scalar-relativistic LDA run on pair of neutral Kr and Pb atoms in vacuum, lowest electronic state found, relative to the separated-atom limit (remark: not checked against measurements) finished: interaction energy (0.35 Å apart) = 10053.0 eV, interaction energy (0.4 Å apart) = 6945.7 eV, interaction energy (0.45 Å apart) = 4890.7 eV, interaction energy (0.5 Å apart) = 3487.3 eV, interaction energy (0.6 Å apart) = 1896.1 eV, interaction energy (0.7 Å apart) = 1113.4 eV
transition-state theory on optB88-vdW//r2SCAN+rVV10 run on amorphous SiO₂ surface bearing 4.1 OH groups per nm², reaction Mo(cht)(CO)3 → Mo(cht)(CO)2* + CO (Mo(cht)(CO)3 = tricarbonyl(cycloheptatriene)molybdenum) at a full inhibitor layer of acetic acid (bound by AcOH + OH* → C2H3O2* + H2O; 3.4 per nm²), A = 1.45 nm², P = 10 Pa (remark: not checked against measurements; a spectator ligand has slipped on or left its metal; a structure isn't fully relaxed; from a constrained structure, not a true saddle; one patch of a glass that a learned potential made; the slab has a lower form; with estimated vibrations) finished: log10 of the rate constant of the reaction from the adsorbed state in s⁻¹ (250 °C) = -8.4
PBE0-D3(BJ)//ωB97X-D3(BJ) run on the gas-phase dissociative electron attachment e⁻ + Te(iPr) → Te⁻ + iPr (remark: not checked against measurements; a structure keeps a stray imaginary mode) finished: thermochemical threshold energy at 0 K = 0.14 eV
RPBE on rescaled r2SCAN geometries run on ZrN in Fm-3m, free-standing 0.49 nm thick (110) film, 3 atomic layers, 300 K, current along [001] (remark: not checked against measurements) finished: ballistic conductance per width (Fermi level shifted by -0.2 eV) = 2.87 G₀/nm, ballistic conductance per width (Fermi level shifted by -0.1 eV) = 3.22 G₀/nm, ballistic conductance per width (Fermi level shifted by +0.1 eV) = 3.58 G₀/nm, ballistic conductance per width (Fermi level shifted by +0.2 eV) = 3.76 G₀/nm
B2GP-PLYP-D3(BJ)//ωB97X-D3(BJ) run on gas-phase ion-pair formation e⁻ + TMCTS → C4H15O4Si4⁺ (SMILES C[Si]1O[SiH](C)O[SiH](C)O[SiH](C)O1) + H⁻ + e⁻, parent molecule: 2,4,6,8-tetramethylcyclotetrasiloxane (remark: not checked against measurements) finished: thermochemical threshold energy at 0 K = 9.17 eV
r2SCAN meta-GGA run on CsCl-type YTl in Pm3̄m, #221, structure optimized with r2SCAN finished: mean Fermi velocity = 7.09 ×10⁵ m/s
HSE06 on r2SCAN geometries run on Ga₂O₃ in the amorphous state, Ga atom (neighbours O at 1.91, 1.98, 2.01, 2.03 and 2.29 Å; nearest metal Ga at 2.81 Å; 1.71 Å from the defect) with the most spin in its sphere at an O vacancy (charge +1; the missing O was bonded to 3 Ga; nearest metals Ga at 1.7 Å, Ga at 2.0 Å, Ga at 2.8 Å, Ga at 3.1 Å and Ga at 3.4 Å) (remark: not checked against measurements; a learned potential made the glass; it may ionize in a larger cell; this method's Ga and In couplings were 30 to 70% too small in two measured radicals; the isotropic part lacks core polarization; this form is never the stable one in HSE06) finished: isotropic ⁶⁹Ga hyperfine coupling = 1797 MHz, principal ⁶⁹Ga hyperfine value (smallest in size) = 1760 MHz, principal ⁶⁹Ga hyperfine value (middle in size) = 1761 MHz, principal ⁶⁹Ga hyperfine value (largest in size) = 1869 MHz
DFT (PBEsol) run on polar orthorhombic (Pca21) Hf₀.₅Zr₀.₅O₂ with Ba on 9.38% of the cation sites and compensating vacancies on 4.69% of the O sites, σ = 0, Zr₁₅Hf₁₄Ba₃O₆₁ SQS (one configuration), monodomain, direction 1 = longest axis, direction 3 = +P defined from the fluorite structure (remark: not checked against measurements; a more distorted form of the stress-free polar phase is lower) finished: piezoelectric constant d33 = -10.0 pm/V, piezoelectric constant d31 = 16.1 pm/V, piezoelectric constant d32 = -18.6 pm/V, piezoelectric constant d15 = -3.6 pm/V, piezoelectric constant d24 = 5.7 pm/V, piezoelectric constant d33,f of a clamped film (along c) = -8.01 pm/V
r2SCAN meta-GGA run on Si solute at the fcc Rh Σ3 (111)[11̄0] STGB (coherent twin), areal solute density 1.33 atoms/nm² (remark: this method missed its lab check) finished: segregation energy from its most stable site in bulk Rh (negative if bound) (most stable site) = -0.07 eV
optB88-vdW//r2SCAN+rVV10 run on bare Cu(111) slab, reaction Ru(tmm)(CO)3 → Ru(tmm)(CO)2* + CO* (Ru(tmm)(CO)3 = tricarbonyl(trimethylenemethane)ruthenium) at a full inhibitor layer of hexanethiol (bound by HexSH → C6H13S* + ½ H2; 6.1 per nm²), less one molecule per cell,, supercell area of 1.48 nm² (remark: not checked against measurements; an unconfirmed saddle; the inhibitors move aside, over an unknown barrier) finished: transition-state energy (relative to the separated reactants) = 2.44 eV, activation barrier (from the adsorbed state) = 3.19 eV, shift of the transition-state energy by the inhibitor (inhibited less uninhibited surface, each at its best site) = 2.48 eV
r2SCAN meta-GGA run on diamond cubic Si in Fd3̄m, #227, (Hᵢ–Oᵢ) defect complex, q = -1 (remark: such values missed their lab check; one k-point can split like atoms by about 0.3 eV; the frozen core may make Si's shifts 10 to 20% too large) finished: initial-state Si 2p binding-energy shift from the perfect crystal (mean over 3 atoms 4.0 Å from the defect's centre) = -0.30 eV, initial-state Si 2p binding-energy shift from the perfect crystal (mean over 3 atoms 4.5 Å from the defect's centre) = -0.41 eV
HSE06 on r2SCAN geometries run on low-density a-InGaZnO₄ (ρ = 5.24 g/cm³), O atom (bonded to 4 In; 3.40 Å from the defect) at an O vacancy (charge +2; the missing O was bonded to 1 In, 1 Ga and 1 Zn; nearest metals In at 2.6 Å, Zn at 2.9 Å and Zn at 3.4 Å) (remark: such values missed their lab check; a learned potential made the glass; includes a lasting rearrangement of the glass) finished: quadrupole coupling C_Q of ¹⁷O = -3.91 MHz
r2SCAN+rVV10 run on Ru(0001) (clean), band of the Mo-Cl stretch of Cl bonded to Mo (one mode per cell) at the reacting site after the step MoO2Cl2 → MoOCl2* + O*, simulation cell of 1.0 nm² (remark: not checked against measurements; the product may have lower forms) finished: infrared intensity (per cell, field normal to the surface) = 38 km/mol
optB88-vdW//rev-vdW-DF2 run on the reaction SiH3N(CH3)2* → SiH2N(CH3)2* + H* on Si-terminated Mo3Si(110) (remark: the same calculation in rev-vdW-DF2 missed its lab check; the top lies below the separated reactants or products) finished: activation barrier from the adsorbed reactant = 0.13 eV, energy of the transition state relative to the gas-phase reactant = -1.96 eV
HSE06 hybrid DFT run on O-vacancy defect near the interface of an amorphous Al₂O₃ film on amorphous In₃GaZn₂O₈, 0.6 Å into the a-In₃GaZn₂O₈ from interface 2 (remark: one site in one model; one charge is only metastable; the glass itself may hold the carrier; a lower structure may be missing; this method missed its lab check) finished: transition level above valence band of amorphous In3GaZn2O8 (+2/+1) = 2.98 eV, transition level above valence band of amorphous In3GaZn2O8 (+2/0) = 2.63 eV
CCSD(T)//ωB97X-D3(BJ) run on the gas-phase dissociative ionization e⁻ + RuF2(CO) → RuF2 + CO⁺ + 2 e⁻ (remark: not checked against measurements) finished: thermochemical threshold energy at 0 K = 14.93 eV
r2SCAN meta-GGA run on In-Ga-O in the amorphous phase (In:Ga at. ratio 3:1), O atom (neighbours In at 2.11 Å (which has 6 O), In at 2.16 Å (6 O), In at 2.30 Å (5 O), In at 2.64 Å (6 O); 2.58 Å from the defect) at interstitial H (charge -1; as H on metal; nearest metals In at 1.8 Å, In at 2.2 Å, In at 2.5 Å, In at 3.0 Å and In at 3.1 Å) (remark: such values missed their lab check; a learned potential made the glass; usually not the lowest form at this charge) finished: quadrupole coupling C_Q of ¹⁷O = -2.36 MHz, field-gradient asymmetry η = 0.57
optB88-vdW//r2SCAN+rVV10 run on amorphous Si3N4 with 4.3 NH2 and 4.3 NH per nm², reaction N-H* + RuCp2 → N-Ru(C5H5)* + CpH (RuCp2 = bis(cyclopentadienyl)ruthenium) at a full inhibitor layer of acetylacetone (enol) (bound by Hacac + NH2* → C5H7O2* + NH3; 3.4 per nm²), 1.16 nm² cell (remark: not checked against measurements; from a constrained structure, not a true saddle; its edge-sharing tetrahedra may be unusually reactive; one patch of a glass that a learned potential made; the slab has a lower form) finished: transition-state energy (relative to the separated reactants) = 5.49 eV, activation barrier (from the adsorbed state) = 6.27 eV, shift of the transition-state energy by the inhibitor (inhibited less uninhibited surface, each at its best site) = 4.02 eV
PBEsol on HSE06 geometries run on (001)Si/SiO₂ structure, O vacancy (charge 0; 1.4 Å into the amorphous SiO2 from the interface; nearest its centre are Si at 1.3 Å, Si at 1.4 Å and O at 2.4 Å) in a stack (remark: atoms' shifts narrowly missed their lab check; one small model of the interface) finished: initial-state Si 2p binding-energy shift caused by the defect (one atom 3.9 Å from the defect's centre) = 0.12 eV, initial-state Si 2p binding-energy shift caused by the defect (one atom 4.0 Å from the defect's centre) = 0.01 eV
RPBE run on B substituting for Si at the metastable form of the coincidence interface of tetragonal MoSi2(110) with O-terminated α-quartz SiO2(0001), solute coverage 1 atom per 1.59 nm², 9:7 coincidence cell, 19° rotation, SiO₂ strained 4.4% and 4% (remark: not checked against measurements; an idealized interface, with no sites tried inside the SiO2; the partner has distorted; the clean interface may be only metastable; the solute relaxes over 1 Å off that site) finished: segregation energy from a substitutional site in bulk MoSi2 (negative if bound) (most stable site) = -1.21 eV
HISS run on Sn_In + H near the interface of amorphous HfO₂ on amorphous In₂O₃, 6.6 Å into the a-In₂O₃ from interface 1 (remark: one site in one model; not checked against measurements) finished: binding energy (positive if bound) relative to a free H atom (Fermi level at the VBM of amorphous In2O3) = 6.70 eV, binding energy (positive if bound) relative to a free H atom (Fermi level at mid-gap of amorphous In2O3) = 5.22 eV, binding energy (positive if bound) relative to a free H atom (Fermi level at the CBM of amorphous In2O3) = 3.74 eV
rev-vdW-DF2 run on 4-atom copper nucleus on the surface of monolayer MoSe₂, best structure from the search, no reaction with the substrate (remark: the same calculation in r2SCAN+rVV10 missed its lab check) finished: binding energy per atom against isolated adatoms (positive if bound) = 0.77 eV, energy to detach one atom as an isolated adatom = 1.21 eV, energy per atom relative to the bulk metal = 1.57 eV, binding energy per atom against free atoms (positive if bound) = 2.02 eV, energy to split into adsorbed clusters of 2 and 2 atoms = 1.23 eV
scalar-relativistic CCSD(T) run on pair of neutral He and Lu atoms in vacuum, lowest state found, head-on (180° c.m. scattering), c.m. energies (remark: not checked against measurements) finished: distance of closest approach (at 3000 eV) = 0.181 Å
r2SCAN with HSE06 band edges run on Al7BN8 in Cm, Ga on Al's site, an ordered alloy, on the 4b site with 4 N neighbours at a mean 1.90 Å (remark: a charge may not be stable; such peaks were too low in GaN) finished: emission peak if radiative (electron capture at charge +1) = 3.30 eV
r2SCAN meta-GGA run on RhSi in P213, free-standing 0.81 nm thick (111) film, 12 atomic layers, unlike faces with the top one Rh-terminated and cut 0.81 Å above the next Si layer finished: density of states at the Fermi level = 0.636 states/(eV atom)
LAK run on 6R-CaGe₂ in R3̄m, #166, structure optimized with r2SCAN finished: mean Fermi velocity = 4.62 ×10⁵ m/s
rev-vdW-DF2 run on elementary step MoOCl* → MoO* + Cl* on Si-terminated MoSi₂(101̄1) (hexagonal phase) (remark: this method puts whole depositions too far uphill) finished: reaction energy (each species adsorbed separately) = 0.29 eV
CCSD(T)//ωB97X-D3(BJ) run on gaseous TiCl2(NH2), name: amidodichlorotitanium (remark: not checked against measurements; a large triples correction) finished: vertical ionization energy = 8.17 eV
r2SCAN+rVV10 run on AlMe3 adsorbed on hydroxylated monoclinic HfO2(-111), with 2.3 terminal OH, 2.3 bridging OH and 2.3 H2O per nm², molecularly adsorbed at 0.76 per nm² (remark: a bond of the surface opens) finished: net Bader charge on the adsorbate = 0.04 e, vacuum level shift on adsorption = 0.39 eV
detailed balance with unit sticking on RPBE//rev-vdW-DF2 run on AlHCl₂ on Ir(111) (remark: the same calculation in rev-vdW-DF2 missed its lab check on binding energies; a bond is so stretched that an adsorbate may be little more than its pieces) finished: log10 of the desorption rate constant in s⁻¹ (200 °C) = -5.1, log10 of the desorption rate constant in s⁻¹ (300 °C) = -1.3, log10 of the desorption rate constant in s⁻¹ (400 °C) = 1.4
rev-vdW-DF2 run on parallel-stacked MoSe₂-on-WSe₂ heterobilayer in the AbA CaC configuration, sites lettered from the bottom, anions in capitals, strained to a common lattice, doped by two symmetric gates, carriers at 300 K, atoms held fixed, steps are vacuum above minus below, each extrapolated to the plane midway between the outermost atoms (remark: the same calculation in r2SCAN+rVV10 missed its lab check) finished: electrostatic potential step with 3×10¹³ holes per cm² = -54.7 mV, electrostatic potential step with 1×10¹³ holes per cm² = -12.2 mV, electrostatic potential step with 0.3×10¹³ holes per cm² = 5.1 mV, electrostatic potential step with no carriers = 13.2 mV, electrostatic potential step with 0.3×10¹³ electrons per cm² = -0.6 mV, electrostatic potential step with 1×10¹³ electrons per cm² = -30.6 mV
DD-PBE0 run on N on O's site in amorphous In-Ga oxide (In:Ga = 2:1), mean over sites, Fermi level at the conduction band minimum, against ½N2 and ½O2 (remark: a learned potential made the glass; not checked against measurements, and a related check on crystals missed) finished: formation energy (charge +1) = 5.55 eV, formation energy (charge -1) = 3.78 eV